Calculated properties

1. CoSi2 thermal ALD on Co/Si-terminated CoSi2(110) using sequential pulses of CoCl2(TMEDA), SiHCl3 and H2, doses: 10 Pa for 2 s then 100 Pa for 10 s then 100 Pa for 10 s, with 5 s purges, tmeda: tetramethylethylenediamine: a mean-field microkinetic model on r2SCAN+rVV10//rev-vdW-DF2 (worse than guessing on published processes) (remark: this model missed its lab check; growth from the precursor alone may be false; the model has no sink for the precursor's carbon, so any that stays limits growth; some by-products' volatility is assumed; no growth of CoSi2; that may be false, as this functional puts deposition too far uphill) net Co atom uptake per ALD cycle at 100 °C 0.00 atoms/nm², net Si atom uptake per ALD cycle at 100 °C -0.0052 atoms/nm²
2. thermal ALD of Co on Co(0001) using Co(CO)3(NO) and CH3CH2OH, doses: 10 Pa for 2 s then 100 Pa for 10 s, with 5 s purges: a mean-field microkinetic model on r2SCAN+rVV10//rev-vdW-DF2 (worse than guessing on published processes) (remark: this model missed its lab check; the model has no sink for the precursor's carbon, so any that stays limits growth; self-limited growth) net Co atom uptake per ALD cycle at 200 °C 24 atoms/nm²